At the r2SCAN level, a pair made of niobium on the hafnium site and a hydrogen interstitial (Nb_Hf–H_i) in monoclinic HfO2 in No. 14 (most stable geometry for each charge state) (remark: not checked against measurements) shows a lowest eigenvalue of the elastic dipole tensor in charge state 0 (positive for lattice expansion) of -3.5 eV, an intermediate eigenvalue of the elastic dipole tensor in charge state 0 (positive for lattice expansion) of -1.0 eV and an elastic dipole tensor, max. principal value (q = 0, > 0 for expansion) of 1.0 eV.
At the rev-vdW-DF2 level, the band of the C-H stretch of CH3 bonded to N (one mode per cell) at the reacting site after the step O-H* + Hf(NMe2)4 → O-Hf(NMe2)3* + HNMe2 on Si0.5Ge0.5(100) in which the dimer Si carries OH and the dimer Ge carries H, alternating sides along the row (A_cell = 1.2 nm²) (remark: one random arrangement of the alloy; the product may have lower forms) shows an ω_harm of 2896 cm^-1.
According to rev-vdW-DF2, N(ads) on the (Si,Ti)-terminated (0001) face of Ti5Si3 (least strongly bound atom of the N adlayer (10.4 nm⁻², 5 per cell), lowest-energy site, other adatoms remaining on the surface) (remark: metastable, as a structure with one of the layer's atoms under the surface lies lower) has a maximum displacement of a substrate atom due to all N atoms in the supercell of 0.57 angstrom and an elastic energy stored in the cell's host lattice by all its nitrogen atoms of 2.01 eV.
At the r2SCAN+rVV10 level, the band of the O-H stretch of OH bonded to Si (one mode per cell) at the reacting site before the step Si-O-H* + HfCl4 → Si-O-HfCl3* + HCl (earlier: SiCl4 binds at O-H and loses Cl as HCl, then H2O replaces the grafted group's Cl with OH, releasing HCl (three times)) on (101) surface of α-cristobalite SiO2 with 4.9 Q³ silanols/nm² (A_cell = 1.6 nm²) (remark: not checked against measurements) shows an infrared band strength per cell for out-of-plane polarisation of 76 km/mol.
According to r2SCAN ΔSCF on r2SCAN+rVV10 geometries, a surface Si atom (bonded to 2 Si and 4 Ti, and to P of the adsorbate; 0.1 Å below the adsorbate-free surface's top heavy atom; one of 2 alike) beside reacted PCl3 (split into P (on Si and Ti) and 3 × Cl (on Ti)) on bare C54-TiSi2(001) (coverage 0.64 per nm²) (remark: its lab check passed, but had no case like this; the thin slab distorts; the surface is metastable, as it has a lower form; other products may be lower) has a Si 2p3/2 core-level binding energy relative to E_F (calibrated against one experimental peak) of 99.35 eV, a Si 2p3/2 CLS relative to the substrate component of 0.37 eV, a Si 2p3/2 XPS shift due to initial-state effects, measured from the substrate's own peak of 0.36 eV and a core-hole screening contribution to the Si 2p3/2 BE shift relative to the substrate signal of 0.01 eV.
At the r2SCAN level, an O atom (bonded to 2 In, 1 Ga and 1 Zn; 2.73 Å from the defect) at interstitial H (charge +1; as a hydroxyl; nearest metals Zn at 2.3 Å, Zn at 2.4 Å, Zn at 2.5 Å, Ga at 2.6 Å and In at 2.9 Å) in amorphous InGaZnO4 (cooled at 3 K/ps) (remark: such values missed their lab check; a learned potential made the glass; includes a lasting rearrangement of the glass) shows a ¹⁷O quadrupolar coupling constant C_Q of 3.16 MHz and an EFG tensor asymmetry of 0.85.
At the RPBE//r2SCAN+rVV10 level, the reaction SiH2Cl* → SiHCl* + H* (decomposition of an adsorbed fragment; the group's H moves to a surface Ge atom that is bonded to its site, and its Si atom bonds to a surface Ge atom that is bonded to its site) at neighbouring atoms of two dimers in one row (Ge-SiH2Cl and Ge-Cl) on otherwise bare Ge(001)-(2×1) (lateral cell area of 2.56 nm²) (remark: r2SCAN+rVV10 missed its lab check on barriers; a state with two lone dangling bonds may have a lower, spin-polarized form; the reference surface relaxed to a lower form) shows an activation energy of 0.78 eV.
At the r2SCAN on r2SCAN+rVV10 geometries level, a surface N atom (bonded to 2 Si, and to C of the adsorbate; 0.3 Å below the adsorbate-free surface's top heavy atom) beside reacted CHF3 (split into CHF (on N) and 2 × F (on Si)) on clean (0001) surface of β-Si3N4 (adsorption density 0.67 nm⁻²) (remark: the surface is metastable, as it has a lower form; other products may be lower) shows a N Bader charge (ground state) of -1.76 e.
At the rev-vdW-DF2 on r2SCAN+rVV10 geometries level, the reaction Si-O + H2 → Si-H + H-O of one molecule with one Si-O bond in amorphous La2Si2O7 (at one 1.61 Å bond picked as typical, with the attacked Si bonded to 4 O, and the leaving O to 1 Si and 2 La at angles of 95° and 139° to the bond) (remark: not checked against measurements; a learned potential made the glass; the search is unsure in glasses with a metal) shows an energy of the pre-reaction complex relative to the gas-phase molecule and the bare glass of 0.36 eV.
At the BEEF-vdW + harmonic transition-state theory on rescaled rev-vdW-DF2 geometries and vibrations level, inward diffusion of Cl at the Cu(100) surface (1.7 Cl atoms/nm², from its most stable site on the surface to that 2.15 to 4.3 Å deep) (remark: not checked against measurements; a lower route may have been missed; the saddle leads to a state with a displaced host atom) shows a log10 k (k in s⁻¹) at 200 °C of -46.2, a log10 k (k in s⁻¹) at 300 °C of -36.2 and a log10 k (k in s⁻¹) at 400 °C of -29.1.
According to harmonic transition-state theory on RPBE//rev-vdW-DF2, I atom transfer from adsorbed AlI4 to the Al-terminated Al3Ti(110) surface, leaving AlI3* has a log10 of the site-normalized backward rate constant in s⁻¹ at unit coverages, 300 °C of -0.4.
At the HSE06 on r2SCAN geometries level, interstitial Be at the 30° Shockley partial in Si in Fd-3m (Burgers vector 1/6⟨112⟩, line along ⟨110⟩, glide plane (111), core structure: glide set, with its core atoms paired along the line, one defect per 15.4 Å of line) (remark: the same calculation in r2SCAN missed its lab check) shows an E_b to the dislocation (E_b > 0 attractive), E_F − E_VBM = 0.16 eV of 0.48 eV and an E_b to the dislocation (E_b > 0 attractive), E_F − E_VBM = 1.11 eV of 1.28 eV.